Computed values

crystal & case & theory & remark & result \\
\hline
isolated neutral Be–Kr atom pair & most stable electronic state found, E = 0 for the dissociated atoms & scalar-relativistic PBE0 & not checked against measurements & interaction energy (1.4 Å apart) 9.028 eV; interaction energy (1.5 Å apart) 6.376 eV; interaction energy (1.6 Å apart) 4.617 eV; interaction energy (1.8 Å apart) 2.622 eV; interaction energy (2 Å apart) 1.617 eV; interaction energy (2.2 Å apart) 1.032 eV \\
an isolated pair of neutral Li and Mo atoms & lowest electronic state found, relative to the separate atoms & scalar-relativistic CCSD(T) & not checked against measurements & interaction energy (0.35 Å apart) 791.3 eV; interaction energy (0.4 Å apart) 563.8 eV; interaction energy (0.45 Å apart) 408.4 eV; interaction energy (0.5 Å apart) 301.0 eV; interaction energy (0.6 Å apart) 172.9 eV; interaction energy (0.7 Å apart) 105.5 eV \\
an isolated pair of neutral Kr and La atoms & lowest electronic state found, relative to the separate atoms & scalar-relativistic MP2 & not checked against measurements; less sure, as one determinant describes the pair poorly & interaction energy (2.2 Å apart) 4.406 eV \\
isolated neutral Ni–Cu atom pair & most stable electronic state found, E = 0 for the dissociated atoms & scalar-relativistic r²SCAN & not checked against measurements & interaction energy (2 Å apart) -1.837 eV \\
isolated neutral La–Au atom pair & most stable electronic state found, E = 0 for the dissociated atoms & scalar-relativistic ωB97M-V & not checked against measurements & interaction energy (0.9 Å apart) 554.8 eV; interaction energy (1 Å apart) 343.7 eV; interaction energy (1.1 Å apart) 214.2 eV; interaction energy (1.2 Å apart) 134.8 eV; interaction energy (1.3 Å apart) 85.60 eV; interaction energy (1.4 Å apart) 54.53 eV \\
isolated neutral Kr–Pd atom pair & most stable electronic state found, E = 0 for the dissociated atoms & scalar-relativistic Hartree-Fock & not checked against measurements & interaction energy (1.3 Å apart) 50.18 eV; interaction energy (1.4 Å apart) 33.01 eV; interaction energy (1.5 Å apart) 21.79 eV; interaction energy (1.6 Å apart) 14.37 eV; interaction energy (1.8 Å apart) 6.215 eV; interaction energy (2 Å apart) 2.713 eV \\
isolated neutral Co–Zn atom pair & most stable electronic state found, E = 0 for the dissociated atoms & scalar-relativistic r²SCAN & not checked against measurements; r2SCAN's free Co atom has a configuration that isn't the lowest in CCSD(T) & interaction energy (1.5 Å apart) 8.327 eV; interaction energy (1.6 Å apart) 4.895 eV; interaction energy (1.8 Å apart) 1.224 eV; interaction energy (2 Å apart) -0.255 eV; interaction energy (2.2 Å apart) -0.752 eV \\
an isolated pair of neutral O and Mn atoms & lowest electronic state found, relative to the separate atoms & scalar-relativistic Hartree-Fock & not checked against measurements & interaction energy (0.4 Å apart) 836.4 eV; interaction energy (0.45 Å apart) 601.9 eV; interaction energy (0.5 Å apart) 429.4 eV; interaction energy (0.6 Å apart) 221.2 eV; interaction energy (0.7 Å apart) 120.0 eV; interaction energy (0.8 Å apart) 69.21 eV \\
isolated neutral Ca–Bi atom pair & most stable electronic state found, E = 0 for the dissociated atoms & scalar-relativistic Hartree-Fock & not checked against measurements; lacks spin-orbit coupling, which matters here & interaction energy (1.1 Å apart) 144.4 eV; interaction energy (1.2 Å apart) 101.2 eV; interaction energy (1.3 Å apart) 71.55 eV; interaction energy (1.4 Å apart) 50.37 eV; interaction energy (1.5 Å apart) 35.70 eV; interaction energy (1.6 Å apart) 25.54 eV \\
isolated neutral C–Tc atom pair & most stable electronic state found, E = 0 for the dissociated atoms & scalar-relativistic PBE0 & not checked against measurements & interaction energy (1 Å apart) 27.64 eV; interaction energy (1.1 Å apart) 12.47 eV; interaction energy (1.2 Å apart) 3.749 eV; interaction energy (1.3 Å apart) -1.324 eV; interaction energy (1.4 Å apart) -4.174 eV \\
isolated neutral Si–Hf atom pair & most stable electronic state found, E = 0 for the dissociated atoms & scalar-relativistic LDA & not checked against measurements & interaction energy (0.6 Å apart) 775.7 eV; interaction energy (0.7 Å apart) 453.2 eV; interaction energy (0.8 Å apart) 282.2 eV \\
isolated neutral Cs–La atom pair & most stable electronic state found, E = 0 for the dissociated atoms & scalar-relativistic MP2 & not checked against measurements & interaction energy (2.6 Å apart) 1.281 eV; interaction energy (3 Å apart) 0.274 eV; interaction energy (3.25 Å apart) 0.035 eV \\
isolated neutral Rb–I atom pair & most stable electronic state found, E = 0 for the dissociated atoms & scalar-relativistic Hartree-Fock & not checked against measurements & interaction energy (0.7 Å apart) 1002.3 eV; interaction energy (0.8 Å apart) 612.2 eV; interaction energy (0.9 Å apart) 390.2 eV; interaction energy (1 Å apart) 260.9 eV; interaction energy (1.1 Å apart) 180.7 eV; interaction energy (1.2 Å apart) 127.5 eV \\
isolated neutral Li–Ru atom pair & most stable electronic state found, E = 0 for the dissociated atoms & scalar-relativistic Hartree-Fock & not checked against measurements & interaction energy (0.1 Å apart) 8973.9 eV; interaction energy (0.125 Å apart) 6184.8 eV; interaction energy (0.15 Å apart) 4475.4 eV; interaction energy (0.2 Å apart) 2622.3 eV; interaction energy (0.25 Å apart) 1705.6 eV; interaction energy (0.3 Å apart) 1163.8 eV \\
an isolated pair of neutral Ca and Ga atoms & lowest electronic state found, relative to the separate atoms & scalar-relativistic MP2 & not checked against measurements & interaction energy (0.2 Å apart) 11422.1 eV; interaction energy (0.25 Å apart) 6965.0 eV; interaction energy (0.3 Å apart) 4494.9 eV; interaction energy (0.35 Å apart) 3063.5 eV; interaction energy (0.4 Å apart) 2188.8 eV; interaction energy (0.45 Å apart) 1603.2 eV \\
an isolated pair of neutral F and Nb atoms & lowest electronic state found, relative to the separate atoms & scalar-relativistic CCSD(T) & not checked against measurements; less sure, as one determinant describes the pair poorly & interaction energy (1.6 Å apart) -4.591 eV \\
an isolated pair of neutral C and Zn atoms & lowest electronic state found, relative to the separate atoms & scalar-relativistic CCSD(T) & not checked against measurements & interaction energy (0.125 Å apart) 8704.7 eV; interaction energy (0.15 Å apart) 6293.7 eV; interaction energy (0.2 Å apart) 3565.1 eV; interaction energy (0.25 Å apart) 2200.6 eV; interaction energy (0.3 Å apart) 1460.2 eV; interaction energy (0.35 Å apart) 1022.7 eV \\
an isolated pair of neutral Mg atoms & lowest electronic state found, relative to the separate atoms & scalar-relativistic Hartree-Fock & not checked against measurements & interaction energy (0.1 Å apart) 10782.4 eV; interaction energy (0.125 Å apart) 7578.8 eV; interaction energy (0.15 Å apart) 5607.7 eV; interaction energy (0.2 Å apart) 3355.5 eV; interaction energy (0.25 Å apart) 2132.2 eV; interaction energy (0.3 Å apart) 1413.2 eV \\
isolated neutral N–Mn atom pair & most stable electronic state found, E = 0 for the dissociated atoms & scalar-relativistic PBE0 & not checked against measurements & interaction energy (0.4 Å apart) 732.9 eV; interaction energy (0.45 Å apart) 532.2 eV; interaction energy (0.5 Å apart) 385.5 eV; interaction energy (0.6 Å apart) 200.9 eV; interaction energy (0.7 Å apart) 105.2 eV; interaction energy (0.8 Å apart) 55.96 eV \\
isolated neutral Nb–Ag atom pair & most stable electronic state found, E = 0 for the dissociated atoms & scalar-relativistic r²SCAN & not checked against measurements & interaction energy (0.3 Å apart) 11306.3 eV; interaction energy (0.35 Å apart) 7768.0 eV; interaction energy (0.4 Å apart) 5383.6 eV; interaction energy (0.45 Å apart) 3806.6 eV; interaction energy (0.5 Å apart) 2783.9 eV; interaction energy (0.6 Å apart) 1594.8 eV \\
isolated neutral Y–Zr atom pair & most stable electronic state found, E = 0 for the dissociated atoms & scalar-relativistic PBE0 & not checked against measurements & interaction energy (2.2 Å apart) -1.424 eV; interaction energy (2.4 Å apart) -1.689 eV \\
an isolated pair of neutral H and Sr atoms & lowest electronic state found, relative to the separate atoms & scalar-relativistic LDA & not checked against measurements & interaction energy (0.05 Å apart) 7320.5 eV; interaction energy (0.07 Å apart) 4588.2 eV; interaction energy (0.1 Å apart) 2695.0 eV; interaction energy (0.125 Å apart) 1878.8 eV; interaction energy (0.15 Å apart) 1367.1 eV; interaction energy (0.2 Å apart) 790.1 eV \\
isolated neutral Kr–Sb atom pair & most stable electronic state found, E = 0 for the dissociated atoms & scalar-relativistic Hartree-Fock & not checked against measurements & interaction energy (1.3 Å apart) 75.79 eV; interaction energy (1.4 Å apart) 53.54 eV; interaction energy (1.5 Å apart) 37.95 eV; interaction energy (1.6 Å apart) 27.03 eV; interaction energy (1.8 Å apart) 14.08 eV; interaction energy (2 Å apart) 7.809 eV \\
isolated neutral Sn–Ir atom pair & most stable electronic state found, E = 0 for the dissociated atoms & scalar-relativistic LDA & not checked against measurements & interaction energy (0.9 Å apart) 471.9 eV; interaction energy (1 Å apart) 296.9 eV \\